Simulation summary

1. SrCuGa2Al (I-4m2), Si substituting for Ga, 1 in 10: HSE06 density of states within about 0.4 eV of the Fermi level 0.280 states/eV per atom
2. Ta2Nb2MoP5 (P-6m2), Pb substituting for Ta, 1 in 6: r2SCAN density of states within about 0.4 eV of the Fermi level 0.336 states/eV per atom
3. Nb₂AlC MAX phase (P6₃/mmc, #194), cadmium substituting for aluminum (Cd_Al), 1 out of 8: PBEsol density of states within about 0.4 eV of the Fermi level 0.383 states/eV per atom
4. Hf5 Ni1 Sb3 (P6₃/mcm, #193): HSE12s density of states within about 0.4 eV of the Fermi level 0.499 states/eV per atom
5. Al4 As1 N2 P1 (R3m, #160), gallium substituting for aluminum (Ga_Al) (site 4 of 4), 1 out of 16: PBEsol density of states within about 0.4 eV of the Fermi level 0.124 states/eV per atom
6. Rh2PtIn (I4/mmm): WC density of states within about 0.4 eV of the Fermi level 1.103 states/eV per atom
7. TaWCr2 (P4/mmm): HSE03 density of states within about 0.4 eV of the Fermi level 0.553 states/eV per atom
8. Y2Ir4GeSi3 (P-4m2), neutral B interstitial, 30-atom cell: HSE06 density of states within about 0.4 eV of the Fermi level 0.303 states/eV per atom
9. Mo2 Ni1 Ti3 (P4/mmm, #123), neutral molybdenum vacancy (V_Mo), 24-atom supercell: HISS density of states within about 0.4 eV of the Fermi level 0.766 states/eV per atom
10. Au4 Pd3 Y1 (C2/m, #12), neutral interstitial yttrium (Yᵢ), 32-atom supercell: r2SCAN+SOC (remark: doubtful: a label or description may not fit the structure that was computed) density of states within about 0.4 eV of the Fermi level 0.380 states/eV per atom
11. Ag1 Cu2 Sb1 Se4 (I-42m, #121), silicon substituting for antimony (Si_Sb), 1 out of 4: r2SCAN+rVV10 density of states within about 0.4 eV of the Fermi level 0.361 states/eV per atom
12. Cu2 O5 Sr3 (Immm, #71): r2SCAN+D4 density of states within about 0.4 eV of the Fermi level 0.190 states/eV per atom
13. Mo1 Nb1 S8 Ta2 (Pmm2, #25), neutral sulfur vacancy (V_S) (next to 2 Nb and 1 Ta), 24-atom supercell: SCAN+rVV10 density of states within about 0.4 eV of the Fermi level 0.387 states/eV per atom
14. Ag1 Ca4 Pd1 (P4/mcc, #124): r2SCAN+rVV10 density of states within about 0.4 eV of the Fermi level 0.691 states/eV per atom
15. Ti2Pt2Se7Te (Pm): PBEsol density of states within about 0.4 eV of the Fermi level 0.391 states/eV per atom
16. MgLa2Ir3Ge4 (P-4m2): HSE06 density of states within about 0.4 eV of the Fermi level 0.448 states/eV per atom
17. hP16-WB3 (P63/mmc), neutral W vacancy (site 1 of 2), 48-atom cell: PBEsol density of states within about 0.4 eV of the Fermi level 0.255 states/eV per atom
18. SrCuGe (P213), Au substituting for Cu, 1 in 8: PBEsol+D3 (remark: doubtful: the average over energy may be far from the value at the Fermi level itself, and can even change the other way) density of states within about 0.4 eV of the Fermi level 0.473 states/eV per atom
19. Ni1 S1 Se1 (P2₁3, #198), cobalt substituting for nickel (Co_Ni), 1 out of 8: MVS (remark: doubtful: the average over energy may be far from the value at the Fermi level itself, and can even change the other way) density of states within about 0.4 eV of the Fermi level 0.723 states/eV per atom
20. Pt1 S1 Se3 Sn1 (P3m1, #156), neutral tin vacancy (V_Sn), 24-atom supercell: r2SCAN+D3(BJ) density of states within about 0.4 eV of the Fermi level 0.522 states/eV per atom
21. S1 Sb3 Sc5 (P6₃/mcm, #193), indium substituting for scandium (In_Sc) (8-fold site), x_In = 10%: HSE03 density of states within about 0.4 eV of the Fermi level 0.576 states/eV per atom
22. Pt2 Ru3 W3 (Pmmm, #47), neutral platinum antisite on the tungsten site (Pt_W) (next to 4 Pt, 4 Ru and 4 W), 32-atom supercell: PBEsol density of states within about 0.4 eV of the Fermi level 0.654 states/eV per atom
23. As1 Sb3 Sc6 Se2 (C2/m, #12), neutral antimony antisite on the selenium site (Sb_Se), 36-atom supercell: PBEsol density of states within about 0.4 eV of the Fermi level 0.354 states/eV per atom
24. B8 Nb1 V7 (C2, #5): r2SCAN density of states within about 0.4 eV of the Fermi level 0.340 states/eV per atom, energy of mixing from VB and NbB in the I41/amd structure 32.05 meV/atom